DFT results

Formula; Case; Theory; Remark; Result
acid hydrolysis of the Ga–P bond in the GaP cluster model GaCl2(H2O)-PH2 by aqueous H3O⁺; 3 additional explicit water molecules, 1 M etchant, hydrolysis; PBE0-D3(BJ)/SMD//B3LYP-D4; "this method missed its lab check; includes the metal's uptake of water; the metal may hold too few waters"; "Gibbs energy of the reactant complex relative to the separated reactants (25 °C) 18.7 kJ/mol; Gibbs energy of the first transition state relative to the separated reactants (H transfer, 25 °C) 44.5 kJ/mol; Gibbs energy of the intermediate relative to the separated reactants (with the bond whole and no new group other than water on the metal, 25 °C) 16.5 kJ/mol; Gibbs energy of the second transition state relative to the separated reactants (Ga-P breaks, 25 °C) 22.2 kJ/mol; Gibbs energy of the product complex relative to the separated reactants (25 °C) 8.7 kJ/mol"
acid hydrolysis of the Si–N bond in the SiBN cluster model Si(NH2)3-NHBH2 by aqueous H3O⁺; with 3 extra explicit water molecules and 1 M etchant, via an associative route; DLPNO-CCSD(T)/CBS//B3LYP-D4 plus ωB97M-V/SMD solvation; this method missed its lab check; "Gibbs energy of the reactant complex relative to the separated reactants (25 °C) -17.4 kJ/mol; Gibbs energy of the first transition state relative to the separated reactants (Si-O forms, 25 °C) 2.9 kJ/mol; Gibbs energy of the first intermediate relative to the separated reactants (adduct, 25 °C) -25.3 kJ/mol; Gibbs energy of the second transition state relative to the separated reactants (3 H transfers, 25 °C) 4.7 kJ/mol; Gibbs energy of the second intermediate relative to the separated reactants (adduct, 25 °C) -80.7 kJ/mol; Gibbs energy of the third transition state relative to the separated reactants (Si-O forms and 2 H transfers, 25 °C) -10.4 kJ/mol"
Ge–Ge bond oxidation in GeH(GeH3)F-GeH3 (a germanium cluster model) by H2O2 in aqueous solution; with 3 extra water molecules treated explicitly, 1 mol L⁻¹ etchant, oxidation via a multistep mechanism; LC-ωPBE-D3(BJ)/SMD//B3LYP-D4; this method missed its lab check; "Gibbs energy of the reactant complex relative to the separated reactants (25 °C) 28.3 kJ/mol; Gibbs energy of the intermediate relative to the separated reactants (adduct, 25 °C) 71.2 kJ/mol; Gibbs energy of the second transition state relative to the separated reactants (2 Ge-O bonds form, Ge-Ge breaks and O-O breaks, 25 °C) 154.2 kJ/mol; Gibbs energy of the product complex relative to the separated reactants (25 °C) -349.4 kJ/mol"
the aqueous cleavage of the Sb-O bond of Sb(OH)2-OSb(OH)2 (a cluster model of the native oxide of a III-V compound of Sb) by H2O2 (keeping its O-O bond); 3 further explicit waters, etchant at 1 mol/L, associative path; ωB97M-V/C-PCM//B3LYP-D4; this method missed its lab check; "Gibbs energy of the reactant complex relative to the separated reactants (25 °C) 21.8 kJ/mol; Gibbs energy of the first transition state relative to the separated reactants (Sb-O forms and 2 H transfers, 25 °C) 73.3 kJ/mol; Gibbs energy of the intermediate relative to the separated reactants (adduct, 25 °C) 26.5 kJ/mol; Gibbs energy of the product complex relative to the separated reactants (25 °C) 38.8 kJ/mol"
splitting of the germanium model compound Ge(GeH3)2(OH)-GeH3 at the Ge-Ge bond by the HF2⁻ anion in water; explicit solvation by 3 extra waters, 1 molar etchant, direct channel, not via an adduct; LC-ωPBE-D3(BJ)/SMD//B3LYP-D4; this method missed its lab check; "Gibbs energy of the reactant complex relative to the separated reactants (25 °C) 22.5 kJ/mol; Gibbs energy of the first transition state relative to the separated reactants (Ge-F forms and Ge-Ge breaks, 25 °C) 139.9 kJ/mol; Gibbs energy of the intermediate relative to the separated reactants (with the bond broken and a new group on the center, 25 °C) 134.6 kJ/mol; Gibbs energy of the second transition state relative to the separated reactants (3 H transfers, 25 °C) 147.3 kJ/mol; Gibbs energy of the product complex relative to the separated reactants (25 °C) 19.0 kJ/mol"
cleavage of the Sn–O bond by aqueous HF2⁻ in the Sn(OH)3-OSn(OH)3 cluster model of SnO2; 1 further explicit water, etchant at 1 mol/L, a path on which the metal first binds the new group; PBE0-D3(BJ)/SMD//B3LYP-D4; "this method missed its lab check; includes the metal's uptake of water; the metal may hold too few waters; with so few waters the separated reactants lie too high, so the etchant seems too reactive; forms with a further bridge, which can be much lower, were left out"; "Gibbs energy of the reactant complex relative to the separated reactants (25 °C) -23.6 kJ/mol; Gibbs energy of the first transition state relative to the separated reactants (Sn-F forms, 25 °C) -12.8 kJ/mol; Gibbs energy of the first intermediate relative to the separated reactants (with the bond whole and a new group other than water on the metal, 25 °C) -47.0 kJ/mol; Gibbs energy of the second transition state relative to the separated reactants (H transfer, 25 °C) -40.2 kJ/mol; Gibbs energy of the second intermediate relative to the separated reactants (with the bond whole and a new group other than water on the metal, 25 °C) -63.2 kJ/mol; Gibbs energy of the third transition state relative to the separated reactants (Sn-F forms and H transfer, 25 °C) -45.0 kJ/mol"
Si-Si bond breaking by HF in the presence of H3O⁺ in water for silicon modeled as a Si(OH)3-SiH3 cluster; associative reaction path, 1 M etchant as a preformed complex, 3 added explicit waters; PBE0-D3(BJ)/SMD//B3LYP-D4; this method missed its lab check; "Gibbs energy of the reactant complex relative to the separated reactants (25 °C) 20.6 kJ/mol; Gibbs energy of the first transition state relative to the separated reactants (Si-F forms and H transfer, 25 °C) 62.8 kJ/mol; Gibbs energy of the intermediate relative to the separated reactants (adduct, 25 °C) 55.8 kJ/mol; Gibbs energy of the second transition state relative to the separated reactants (Si-Si breaks and 2 H transfers, 25 °C) 100.4 kJ/mol; Gibbs energy of the product complex relative to the separated reactants (25 °C) -90.6 kJ/mol"
aqueous cleavage of the Ge-O bond of GeH2(GeH3)-OH (a cluster model of germanium) by HF with H3O⁺; associative reaction path, 1 M etchant as a preformed complex, 3 added explicit waters; ωB97M-V/C-PCM//B3LYP-D4; this method missed its lab check; "Gibbs energy of the reactant complex relative to the separated reactants (25 °C) 22.1 kJ/mol; Gibbs energy of the intermediate relative to the separated reactants (adduct, 25 °C) 9.0 kJ/mol; Gibbs energy of the product complex relative to the separated reactants (25 °C) 9.3 kJ/mol"
aqueous cleavage of the Si-O bond of Si(OSi(OH)3)2F-OSi(OH)3 (a cluster model of SiO2) by water (helped by H3PO4); with 3 extra explicit water molecules and 1 M etchant, via an associative route; PBE0-D3(BJ)/SMD//B3LYP-D4; this method missed its lab check; "Gibbs energy of the reactant complex relative to the separated reactants (25 °C) -0.5 kJ/mol; Gibbs energy of the first intermediate relative to the separated reactants (adduct, 25 °C) 51.4 kJ/mol; Gibbs energy of the second intermediate relative to the separated reactants (adduct, 25 °C) 64.9 kJ/mol; Gibbs energy of the third intermediate relative to the separated reactants (adduct, 25 °C) 58.8 kJ/mol; Gibbs energy of the fourth transition state relative to the separated reactants (Si-O breaks, 25 °C) 58.6 kJ/mol; Gibbs energy of the product complex relative to the separated reactants (25 °C) 27.0 kJ/mol"
cleavage of the Si–H bond in the SiH(SiH3)2–H cluster model of silicon by F⁻ in aqueous solution; with 3 extra explicit water molecules and 1 M etchant, via an associative route; PBE0-D3(BJ)/SMD//B3LYP-D4; this method missed its lab check; "Gibbs energy of the reactant complex relative to the separated reactants (25 °C) 34.8 kJ/mol; Gibbs energy of the first transition state relative to the separated reactants (Si-F forms, 25 °C) 71.1 kJ/mol; Gibbs energy of the intermediate relative to the separated reactants (adduct, 25 °C) 57.8 kJ/mol; Gibbs energy of the second transition state relative to the separated reactants (Si-H breaks and H transfer, 25 °C) 110.9 kJ/mol; Gibbs energy of the product complex relative to the separated reactants (25 °C) 7.3 kJ/mol"
reaction Si(SiH3)2F-SiH3 + H2O (Si-Si cleavage, aqueous, Si cluster model); +3 explicit H2O, pure H2O, associative; DLPNO-CCSD(T)/CBS//B3LYP-D4 plus ωB97M-V/SMD solvation; this method missed its lab check; "Gibbs energy of the reactant complex relative to the separated reactants (25 °C) 22.2 kJ/mol; Gibbs energy of the intermediate relative to the separated reactants (adduct, 25 °C) 94.7 kJ/mol; Gibbs energy of the second transition state relative to the separated reactants (Si-Si breaks and 2 H transfers, 25 °C) 116.9 kJ/mol; Gibbs energy of the product complex relative to the separated reactants (25 °C) -66.4 kJ/mol"
aqueous-phase Cl2 oxidation of the Si(SiH3)F2-SiH3 cluster model of Si at its Si-Si bond; with 3 extra water molecules treated explicitly, 1 mol L⁻¹ etchant, oxidation via a multistep mechanism; ωB97M-V/C-PCM//B3LYP-D4; this method missed its lab check; "Gibbs energy of the reactant complex relative to the separated reactants (25 °C) 27.6 kJ/mol; Gibbs energy of the first transition state relative to the separated reactants (Si-O forms and H transfer, 25 °C) 64.7 kJ/mol; Gibbs energy of the intermediate relative to the separated reactants (adduct, 25 °C) 50.2 kJ/mol; Gibbs energy of the second transition state relative to the separated reactants (Si-Cl forms, Si-Si breaks and Cl-Cl breaks, 25 °C) 77.6 kJ/mol; Gibbs energy of the product complex relative to the separated reactants (25 °C) -390.5 kJ/mol"
aqueous cleavage of the Si-H bond of Si(SiH3)3-H (a cluster model of silicon) by F⁻ with NH4⁺; associative reaction path, 1 M etchant as a preformed complex, 3 added explicit waters; ωB97M-V/C-PCM//B3LYP-D4; this method missed its lab check; "Gibbs energy of the reactant complex relative to the separated reactants (25 °C) 31.4 kJ/mol; Gibbs energy of the first transition state relative to the separated reactants (Si-F forms, 25 °C) 71.1 kJ/mol; Gibbs energy of the intermediate relative to the separated reactants (adduct, 25 °C) 61.8 kJ/mol; Gibbs energy of the second transition state relative to the separated reactants (Si-H breaks and H transfer, 25 °C) 104.6 kJ/mol; Gibbs energy of the product complex relative to the separated reactants (25 °C) -0.3 kJ/mol"
the aqueous cleavage of the Si-O bond of Si(OH)2F-OSi(OH)3 (a cluster model of SiO2) by water (helped by NH3); 3 further explicit waters, etchant at 1 mol/L, associative path; ωB97M-V/C-PCM//B3LYP-D4; this method missed its lab check; "Gibbs energy of the reactant complex relative to the separated reactants (25 °C) -3.6 kJ/mol; Gibbs energy of the first transition state relative to the separated reactants (Si-O forms, 25 °C) 42.3 kJ/mol; Gibbs energy of the first intermediate relative to the separated reactants (adduct, 25 °C) 41.0 kJ/mol; Gibbs energy of the second transition state relative to the separated reactants (2 H transfers, 25 °C) 39.0 kJ/mol; Gibbs energy of the second intermediate relative to the separated reactants (adduct, 25 °C) 1.9 kJ/mol; Gibbs energy of the third transition state relative to the separated reactants (Si-O breaks, 25 °C) 43.0 kJ/mol"
the aqueous cleavage of the Ge-Si bond of Ge(SiH3)(OH)2-SiH3 (a cluster model of SiGe) by water (helped by HF); 3 further explicit waters, etchant at 1 mol/L, direct path with no adduct; PBE0-D3(BJ)/SMD//B3LYP-D4; this method missed its lab check; "Gibbs energy of the reactant complex relative to the separated reactants (25 °C) 14.8 kJ/mol; Gibbs energy of the transition state relative to the separated reactants (Ge-O forms, Ge-Si breaks and H transfer, 25 °C) 154.5 kJ/mol; Gibbs energy of the product complex relative to the separated reactants (25 °C) 6.0 kJ/mol"
aqueous cleavage of the Si-C bond of SiF-CH2 at a corner of the cage Si4(CH2)6, whose other corners bear H (a cluster model of SiC) by water; +3 explicit H2O, pure H2O, associative; ωB97M-V/SMD//B3LYP-D4; this method missed its lab check; "Gibbs energy of the reactant complex relative to the separated reactants (25 °C) 21.7 kJ/mol; Gibbs energy of the first transition state relative to the separated reactants (Si-O forms, 25 °C) 124.5 kJ/mol; Gibbs energy of the first intermediate relative to the separated reactants (adduct, 25 °C) 115.1 kJ/mol; Gibbs energy of the second intermediate relative to the separated reactants (adduct, 25 °C) 151.3 kJ/mol; Gibbs energy of the third transition state relative to the separated reactants (Si-C breaks and H transfer, 25 °C) 190.1 kJ/mol; Gibbs energy of the product complex relative to the separated reactants (25 °C) -57.5 kJ/mol"
the aqueous cleavage of the Si-O bond of Si(OH)2-O in the ring Si(OH)2O(Si(OH)2O)2 (a cluster model of strained SiO2) by water; 3 further explicit waters, in pure water, associative path; PBE0-D3(BJ)/SMD//B3LYP-D4; this method missed its lab check; "Gibbs energy of the reactant complex relative to the separated reactants (25 °C) -8.7 kJ/mol; Gibbs energy of the intermediate relative to the separated reactants (adduct, 25 °C) 67.2 kJ/mol; Gibbs energy of the second transition state relative to the separated reactants (Si-O breaks and H transfer, 25 °C) 77.8 kJ/mol; Gibbs energy of the product complex relative to the separated reactants (25 °C) 1.2 kJ/mol"
the aqueous cleavage of the Si-C bond of SiF3-CH2SiH3 (a cluster model of SiC or SiCO) by F⁻; 3 further explicit waters, etchant at 1 mol/L, associative path; ωB97M-V/SMD//B3LYP-D4; this method missed its lab check; "Gibbs energy of the reactant complex relative to the separated reactants (25 °C) 34.0 kJ/mol; Gibbs energy of the first intermediate relative to the separated reactants (adduct, 25 °C) -12.1 kJ/mol; Gibbs energy of the second transition state relative to the separated reactants (Si-O forms, 25 °C) 10.1 kJ/mol; Gibbs energy of the second intermediate relative to the separated reactants (adduct, 25 °C) 8.7 kJ/mol; Gibbs energy of the third transition state relative to the separated reactants (Si-C breaks and H transfer, 25 °C) 110.7 kJ/mol; Gibbs energy of the product complex relative to the separated reactants (25 °C) -100.5 kJ/mol"
reaction in which aqueous H2O2 retains its O–O bond while splitting the Hf–N bond of a Hf(OH)3-NHHf(OH)3 cluster mimicking an oxidized hafnium nitride surface; 3 additional explicit water molecules, 1 M etchant, pathway in which the metal first binds the incoming group; PBE0-D3(BJ)/SMD//B3LYP-D4; "this method missed its lab check; includes the metal's uptake of water; the metal may hold too few waters; forms with a further bridge, which can be much lower, were left out"; "Gibbs energy of the reactant complex relative to the separated reactants (25 °C) -141.1 kJ/mol; Gibbs energy of the first transition state relative to the separated reactants (Hf-O forms and H transfer, 25 °C) -83.2 kJ/mol; Gibbs energy of the first intermediate relative to the separated reactants (with the bond whole and a new group other than water on the metal, 25 °C) -148.2 kJ/mol; Gibbs energy of the second intermediate relative to the separated reactants (with the bond whole and a new group other than water on the metal, 25 °C) -144.7 kJ/mol; Gibbs energy of the product complex relative to the separated reactants (25 °C) -213.1 kJ/mol"
aqueous oxidation of the Si-Si bond of SiH2(SiH3)-SiH3 (a cluster model of silicon) by H2O2 with H3O⁺; 3 additional explicit water molecules, 1 M preassociated etchant, single-step oxidation; PBE0-D3(BJ)/SMD//B3LYP-D4; this method missed its lab check; "Gibbs energy of the reactant complex relative to the separated reactants (25 °C) 21.5 kJ/mol; Gibbs energy of the transition state relative to the separated reactants (2 Si-O bonds form, Si-Si breaks, O-O breaks and 2 H transfers, 25 °C) 118.0 kJ/mol; Gibbs energy of the product complex relative to the separated reactants (25 °C) -450.3 kJ/mol"
Si-Si bond breaking by HF in the presence of H3O⁺ in water for silicon modeled as a Si(SiH3)(OH)2-SiH3 cluster; associative reaction path, 1 M etchant as a preformed complex, 3 added explicit waters; PBE0-D3(BJ)/SMD//B3LYP-D4; this method missed its lab check; "Gibbs energy of the reactant complex relative to the separated reactants (25 °C) 17.9 kJ/mol; Gibbs energy of the first transition state relative to the separated reactants (Si-F forms and H transfer, 25 °C) 81.5 kJ/mol; Gibbs energy of the intermediate relative to the separated reactants (adduct, 25 °C) 66.1 kJ/mol; Gibbs energy of the second transition state relative to the separated reactants (Si-Si breaks and 2 H transfers, 25 °C) 95.4 kJ/mol; Gibbs energy of the product complex relative to the separated reactants (25 °C) -85.0 kJ/mol"
aqueous cleavage of the Si-O bond of SiF2-O in the ring SiF2O(SiH2O) (a cluster model of strained SiO2) by acid hydrolysis with H3O⁺; with 3 extra explicit water molecules and 1 M etchant, via an associative route; DLPNO-CCSD(T)/CBS//B3LYP-D4 plus ωB97M-V/SMD solvation; "this method missed its lab check; probably too high, as the hydronium must stay beside the bond"; "Gibbs energy of the reactant complex relative to the separated reactants (25 °C) 35.2 kJ/mol; Gibbs energy of the intermediate relative to the separated reactants (adduct, 25 °C) 7.1 kJ/mol; Gibbs energy of the product complex relative to the separated reactants (25 °C) -75.3 kJ/mol"
Si-N cleavage reaction in silicon nitride wet etching by aqueous OH⁻ (model cluster Si(NH2)F2-N(SiH3)2); with 3 extra explicit water molecules and 1 M etchant, via an associative route; r²SCAN-D4/SMD//B3LYP-D4; this method missed its lab check; "Gibbs energy of the reactant complex relative to the separated reactants (25 °C) 26.9 kJ/mol; Gibbs energy of the first transition state relative to the separated reactants (Si-O forms and H transfer, 25 °C) 43.2 kJ/mol; Gibbs energy of the first intermediate relative to the separated reactants (adduct, 25 °C) -50.8 kJ/mol; Gibbs energy of the second transition state relative to the separated reactants (2 H transfers, 25 °C) -22.1 kJ/mol; Gibbs energy of the second intermediate relative to the separated reactants (adduct, 25 °C) -21.6 kJ/mol; Gibbs energy of the third transition state relative to the separated reactants (Si-O forms and H transfer, 25 °C) 5.8 kJ/mol"
HBr-mediated In–As bond scission in the InAs model cluster InCl2(H2O)-AsH2 in water; 3 additional explicit water molecules, 1 M preassociated etchant, incoming ligand binds to the metal first; ωB97M-V/C-PCM//B3LYP-D4; "this method missed its lab check; includes the metal's uptake of water; the metal may hold too few waters"; "Gibbs energy of the reactant complex relative to the separated reactants (25 °C) 20.7 kJ/mol; Gibbs energy of the first transition state relative to the separated reactants (In-Br forms, 25 °C) 32.7 kJ/mol; Gibbs energy of the first intermediate relative to the separated reactants (with the bond whole and a new group other than water on the metal, 25 °C) -9.2 kJ/mol; Gibbs energy of the second transition state relative to the separated reactants (H transfer, 25 °C) 46.7 kJ/mol; Gibbs energy of the second intermediate relative to the separated reactants (with the bond whole and a new group other than water on the metal, 25 °C) -11.4 kJ/mol; Gibbs energy of the third transition state relative to the separated reactants (In-As breaks, 25 °C) -10.8 kJ/mol"